First-principles data

We ran HSE06 ΔSCF on r²SCAN+rVV10 geometries on a C atom (in CH3; bonded to 3 H, and to Si of the surface) of reacted SiMe3(NHSiMe3) (split into C5H16NSi2 (on N and Si) and CH3 (on Si)) on bare β-Si3N4 (0001) surface (coverage 0.67 per nm²) (remark: not checked against measurements; the surface is metastable, as it has a lower form; other products may be lower) and found that its core-level C 1s binding-energy shift (relative to C bonded to 3 H and Si in gaseous SiMe3(NHSiMe3)) is -0.57 eV.
When the recoil ejection of SiCl2 from the surface of α-quartz SiO2(0001) with 9.7 geminal silanols per nm², 6.3 per nm² of which had OH swapped for Cl (kick along the outward normal to the group SiCl2 as a whole, which has 2 Si-O bonds to the surface and whose Si lies 3.86 Å below the highest atom, 1.44 nm² cell at 0 K) is calculated with RPBE on r²SCAN geometries (remark: not checked against measurements), the frozen-fragment dissociation energy for loss of neutral SiCl2 is 8.78 eV.
We ran r²SCAN-D4//ωB97X-D3(BJ) on the gas-phase formation of MoH4 and SiH3Cl from MoH3Cl and SiH4 via ligand exchange (remark: not checked against measurements; the saddle lies below the separated products) and found that its activation enthalpy at 298 K relative to the separated reactants on the triplet surface is 63.4 kJ/mol.
We ran r2SCAN meta-GGA on Mn substituting for Co at the coincidence interface of Si-terminated CoSi2(111) with Si-terminated 3C-SiC(111) (one solute atom per 1.10 nm², matched at 9:13 surface cells, rotated by 13.9°, SiC strained by 1.5% and 1.5%) (remark: not checked against measurements; an idealized interface, with no sites tried inside the SiC; includes a transfer of charge that parted faces wouldn't have) and found that its segregation energy at the SiC fracture surface relative to substitutional solute in bulk CoSi2 (negative if favourable) is -0.01 eV.
When N on O's site in alpha-Ga2O3 (space group R-3c) (charge +5, N relaxed off the site, like an interstitial beside a vacancy, no free-carrier scattering, 1e20 defects/cm³, 300 K, relaxation-time approximation) is calculated with PBEsol (partly with r²SCAN force constants) + T-matrix and Boltzmann transport (remark: the same calculation in r2SCAN missed its lab check on dopants that give free carriers; the defect's scattering is probably a little low), the cut-off frequency below which phonon modes account for 50% of the lattice heat conduction is 1.9 THz and the phonon MFP at 50% thermal conductivity accumulation is 50 nm.
When the band of the bend of GeH bonded to three Si (2 modes per cell) at the reacting site after the step PH3(g) → PH2* + H* (at the two atoms of one dimer (bare Si and bare Ge)) on clean 2×1-reconstructed Si(001) surface (2.4 nm² cell) is calculated with rev-vdW-DF2 (remark: not checked against measurements; the product may have lower forms), the per-cell infrared absorption intensity for light polarized normal to the surface is 0.1 km/mol.
When a surface O atom (bonded to H and Hf, and to Al of the adsorbate; 0.1 Å above the adsorbate-free surface's top heavy atom) beside the adsorbed product of the step O-AlMe(OiPr)* + H2O → O-Al(OH)(OiPr)* + CH4 (earlier: AlMe2(OiPr) monomer binds at O-H and loses Me as CH4) on hydroxylated monoclinic HfO2(-111) surface (2.3 terminal OH/nm², 2.3 bridging OH/nm²) (coverage 0.76 per nm²) is calculated with HSE06 ΔSCF on r²SCAN+rVV10 geometries (remark: its lab check passed, but had no case like this; the product may have lower forms), the E_B(O 1s) (adsorbate-free surface E_vac = 0, calibrated to one experimental line) is 537.61 eV and the O 1s chemical shift referenced to the substrate's own O 1s line is 2.41 eV.
When the B(Si)–Cl(C) complex in 4H-carborundum (space group P63mc, #186) (4H polytype, charge +2, on the Si site with 4 C at 1.88 to 1.89 Å and the C site with 4 Si at 1.88 to 1.90 Å, atom: B with 3 C at 1.64 to 1.65 Å, part of the defect) is calculated with r²SCAN ΔSCF (remark: such values missed their lab check, which had only other elements), the ΔE_B(B 1s) relative to B_Si (q = -1) is 1.83 eV, the B 1s initial-state CLS vs. B_Si (q = -1) is 1.66 eV and the final-state screening term in ΔE_B(B 1s) relative to B_Si(q = -1) is 0.17 eV.
We ran r²SCAN on HSE06 geometries on the point defect Cd(Ga) in GaN (gallium(III) nitride) (charge 0, spin 1/2, about Cs symmetry, nucleus: N with 3 Ga at 1.94 to 1.95 Å and 1 Cd at 2.26 Å, with the most spin) and found that its ¹⁴N nuclear quadrupole coupling constant is 1.94 MHz and its site spin magnetisation (Voronoi-cell integration) is 0.365 electrons.
When Ga solute at the Σ3 (112)[1-10] STGB in fcc Al (one solute atom per 0.78 nm²) is calculated with DFT (PBEsol) (remark: the same calculation in r2SCAN missed its lab check), the E_seg at the most favorable segregation site, relative to a substitutional site in bulk Al (negative if bound) is -0.12 eV.
We ran r2SCAN meta-GGA on a neutral N vacancy in Nb4N3 (space group I4/mmm) (the lowest of the inequivalent N sites, removed N referred to the pure element) (remark: not checked against measurements) and found that its formation energy E_f is 2.46 eV.
When the reaction Sn-O + H2O → Sn-OH + H-O of one molecule with one Sn-O bond in ZnSnO3 (amorphous) (at one 2.03 Å bond picked as typical, with the attacked Sn bonded to 6 O, and the leaving O to 1 Zn and 2 Sn at angles of 106° and 128° to the bond) is calculated with rev-vdW-DF2 on r²SCAN+rVV10 geometries (remark: the same calculation in r2SCAN+rVV10 missed its lab check on reaction energies; a learned potential made the glass; other bonds change too; the search is unsure in glasses with a metal; the molecule falls apart with no barrier; the attacked bond doesn't fully break), the reaction energy relative to the gas-phase molecule and the pristine glass (negative = exothermic) is 0.68 eV.
We ran rev-vdW-DF2//r²SCAN+rVV10 on the reaction HF(g) → HF(surface, split or whole) on initially bare monoclinic WO3(001), after adsorbing 0.9 HF per nm² (1.08 nm² cell) (remark: not checked against measurements) and found that its mean ΔE_rxn from zero up to this coverage is -0.71 eV.
When a Ga atom (bonded to 4 O at 1.82 to 1.85 Å) (the higher in coupling of 2 such) in amorphous In-Ga-Zn oxide (In:Ga:Zn = 1:2:1) (defect-free, quenched sample 6) is calculated with r²SCAN with semicore states (remark: such values missed their lab check; a learned potential made the glass), the ⁷¹Ga quadrupole coupling C_Q (eQV_zz/h) is 19.9 MHz.
When an Al atom (bonded to 3 O at 1.77 to 1.79 Å and 1 N at 1.78 Å; bonded to the added N; 5.1 Å into the amorphous Al2O3 from the interface) at an O vacancy with added N (charge -1; 5.3 Å into the amorphous Al2O3 from the interface) in a stack of Al2O3 on InGaZn4O7 (both amorphous) is calculated with HSE06 ΔSCF (remark: atoms' shifts narrowly missed their lab check; one small model of the interface; the frozen core made Al's shifts 12% off in test molecules), the E_B − ⟨E_B⟩ for Al 2p (average taken inside the amorphous Al2O3 without the defect) is -1.09 eV.
We ran r²SCAN+rVV10 on rev-vdW-DF2 geometries on an ordered monolayer of the alcohol C12H26O (R-OH → RO* + H*, R = dodecyl, H* on a surface anion) on bare tetragonal SrTiO3(001), TiO2-ended (remark: this kind of calculation missed its lab check; at one density or more, protons moved, so the layer isn't quite the equation's product) and found that its grafting density that minimizes the energy per molecule (candidates 3.3 and 4.95) is 3.30 molecules/nm².
When an intermediate of the gas-phase ligand exchange Nb(N(CH3)2)5 + AlH(CH3)2 → NbH(N(CH3)2)4 + Al(N(CH3)2)(CH3)2 (singlet, with both the old and the new bonds) is calculated with r²SCAN-D4//ωB97X-D3(BJ) (remark: not checked against measurements), the enthalpy at 298 K with respect to the infinitely separated reactants is -141.9 kJ/mol.
When Rh substituting for one Ti atom 0.6 Å beneath the Si/Ti-terminated (131) surface of C54 TiSi2 (axes a < b < c) is calculated with r²SCAN+rVV10 on rescaled rev-vdW-DF2 geometries (remark: the same calculation in rev-vdW-DF2 missed its lab check on pure metals), the E_sub (Rh replacing Ti, solid Rh and Ti as references) is -0.30 eV and the seg. energy (ref. like site at depth 4.6 Å, negative favors this site) is -0.71 eV.
When an O vacancy with added N near the interface of amorphous HfO2 on monolayer MoS2 (1.1 Å into the amorphous HfO2 from interface 1) is calculated with HSE06+D3(BJ) (remark: one site in one model), the integrated spin density in charge state +2 is 1 μ_B, the minimum bond length at the N atom (N–S bond), charge state +2 is 1.552 Å, the q_IAO(N), charge state +2 is -0.73 e and the largest Hirshfeld atomic magnetic moment, on N, in charge state +2 is 0.57 μ_B.
We ran DD-r²SCAN on the point defect Mg(Ge) in α-quartz germanium oxide (net spin 0 μB at charge 0 and 1 μB at charge -1, in a metastable form at charge 0) (remark: it has rearranged away from the named sites; a lower electronic state was found; from an extrapolated curve; such values missed their lab check) and found that its ΔE_rel at q = -1, initial geometry q = 0 is 5.19 eV.
When the Sr(Hf)–Ta(Hf) complex in ordered Hf0.5Zr0.5O2 (space group Pc, #7) (polar orthorhombic phase, Hf and Zr in alternate (001) planes, charge -2, spin 1/2, about C1 symmetry, nucleus: Sr with 8 O at 2.26 to 3.08 Å, part of the defect, 3.52 Å from the atom with the most spin) is calculated with HSE06 hybrid DFT (remark: the isotropic part lacks core polarization), the strontium-87 hyperfine tensor eigenvalue closest to zero is 0.07 MHz, the intermediate-magnitude principal value of the ⁸⁷Sr hyperfine tensor is 0.24 MHz and the ⁸⁷Sr hyperfine principal component A_zz (largest in magnitude) is 0.25 MHz.
We ran binary-encounter-Bethe (BEB) theory on G0W0 levels//ωB97X-D3(BJ) on gaseous Ru(CO)4 (name: tetracarbonylruthenium) (remark: not checked against measurements) and found that its electron collisional ionisation rate coefficient in a Maxwellian plasma with kT_e = 2 eV is 7.5e-16 m³/s, its electron collisional ionisation rate coefficient in a Maxwellian plasma with kT_e = 3 eV is 4.6e-15 m³/s, its electron collisional ionisation rate coefficient in a Maxwellian plasma with kT_e = 5 eV is 2.5e-14 m³/s and its electron collisional ionisation rate coefficient in a Maxwellian plasma with kT_e = 10 eV is 1.2e-13 m³/s.
We ran PBEsol with a finer k-mesh on r²SCAN+rVV10 geometries on the short-circuited HfN(111)/wz-Ga0.67Sc0.33N(0001)/HfN(111) heterostructure with each electrode terminated by its Hf plane (8 cation planes thick, ordered alloy with zigzag chains of the rarer cation, rock-salt HfN strained to fit the film, single domain) (remark: the same calculation in r2SCAN+rVV10 missed its lab check; an interface reacted; sensitive to the k-mesh; includes any change in the interface's bonding) and found that its n-type SBH difference between polarization states (away from minus toward the electrode) is 0.34 eV.
We ran HSE06 hybrid DFT on the point defect Zr(i) in baddeleyite (zirconium oxide) (net spin 0 μB at charge 0 and 1 μB at charge -1, in a metastable form at charge 0) (remark: such values missed their lab check) and found that its ΔE_rel at q = 0, initial geometry q = -1 is 0.67 eV.
We ran DD-r²SCAN on S on Ge's site next to a vacancy of Ge in diamond-cubic Ge (space group Fd-3m) (net spin 1 μB at charge -1 and 0 μB at charge -2) (remark: less sure for a partly filled level; depends on the cell's size; such values missed their lab check) and found that its emission linewidth at 0 K for electron capture by the -1 charge state is 0.07 eV and its FWHM at 0 K of the luminescence from hole capture by a centre of charge -2 is 0.06 eV.
We ran HSE06-D3(BJ)//r²SCAN+rVV10 on the reaction Ga(CH3)2* → GaCH3* + CH3* (decomposition of an adsorbed fragment; the group's CH3 moves to a surface In atom that is three or more bonds from its site, and its Ga atom bonds to a surface N atom that is two bonds from its site) at two bonded surface atoms (In-H and N-Ga(CH3)2) on otherwise clean InN(10-10) (1.61 nm² cell) (remark: not checked against measurements) and found that its net energy change on reaction, ΔE is 0.02 eV and its reaction energy to the product at the most stable site found is -0.61 eV.
We ran r²SCAN+rVV10 on a short-circuited NiAl/PbTiO3/NiAl (001) heterostructure with Ni-terminated NiAl and with PbTiO3 in the tetragonal P4mm phase (16 cation planes thick, ending in TiO2 below and PbO above, CsCl-type NiAl strained to fit the film, abrupt single-domain model, polarized toward the top interface, planes counted from the interface that the polarization points away from) (remark: not checked against measurements) and found that its layer-averaged cation Bader charge (cation layer 1) is 2.22 e, its layer-averaged cation Bader charge (cation layer 2) is 1.43 e, its layer-averaged cation Bader charge (cation layer 3) is 2.29 e, its layer-averaged cation Bader charge (cation layer 4) is 1.43 e, its layer-averaged cation Bader charge (cation layer 5) is 2.29 e and its layer-averaged cation Bader charge (cation layer 6) is 1.43 e.
We ran r2SCAN meta-GGA on the Σ11 (113)[1-10] symmetric tilt grain boundary in fcc Ir (pulled along its normal at 0 K with the lateral lattice held, 22-site bicrystal 2.7 Å across at its narrowest with boundaries 13 Å apart, 450 eV cutoff, strain counted from the clean bicrystal's length) (remark: not fully relaxed) and found that its maximum void radius (center to nearest nucleus) at 30% strain is 3.2 Å and its max. lateral slip, neighbouring atoms, 30% strain is 4.0 Å.
We ran LAK on r²SCAN geometries on an In atom (bonded to 6 O; 3.70 Å from the defect) at an O vacancy (charge 0; the missing O was bonded to 2 In and 1 Zn; nearest metals In at 1.5 Å, In at 1.9 Å, Zn at 2.1 Å, Zn at 3.6 Å and In at 3.6 Å) in indium zinc oxide (amorphous, 2 In per 1 Zn) (remark: such values missed their lab check, which had only other elements; a learned potential made the glass; includes a lasting rearrangement of the glass) and found that its nuclear quadrupole interaction constant C_Q(¹¹⁵In) is 254 MHz.
We ran r2SCAN meta-GGA on PtAl2 (space group Fm-3m) (fluorite-type structure, in compression along [100], other stresses relaxed) (remark: past the first instability in r2SCAN) and found that its minimum phonon frequency over q-points commensurate with a small supercell at a compressive strain of 12% (excluding acoustic modes at Γ, imaginary given as negative) is 1.12 THz, its minimum phonon frequency over q-points commensurate with a small supercell at a compressive strain of 20% (excluding acoustic modes at Γ, imaginary given as negative) is -2.80 THz and its minimum phonon frequency over q-points commensurate with a small supercell at a compressive strain of 30% (excluding acoustic modes at Γ, imaginary given as negative) is -9.14 THz.
When a C atom (in C6H17HfN2O; bonded to 2 H, N and C; C-N 1.49 Å, C-C 1.52 Å) of the adsorbed product of the step O-Hf(NEtMe)3* + H2O → O-Hf(NEtMe)2(OH)* + HNEtMe (earlier: Hf(NEtMe)4 binds at O-H and loses NEtMe as HNEtMe) on amorphous InGaZnO4 with 6.9 OH per nm² (coverage 0.86 per nm²) is calculated with PBEsol ΔSCF on r²SCAN+rVV10 geometries (remark: its lab check passed, but had no case like this; one small patch, and a learned potential made the glass; the surface is metastable, as it has a lower form; the product may have lower forms), the E_B(C 1s) (adsorbate-free surface E_vac = 0, calibrated to one experimental line) is 290.15 eV.
When Na on Mg's site next to Ti on Mg's site in MgO (space group Fm-3m) (charge 0, spin 1/2, about Cs symmetry, nucleus: Mg with 6 O at 2.08 to 2.13 Å, 2.98 Å from the atom with the most spin, mean of 2 alike) is calculated with PBEsol on HSE06 geometries, the ²⁵Mg NQCC is -1.55 MHz and the site spin magnetisation (Voronoi-cell integration) is 0.004 electrons.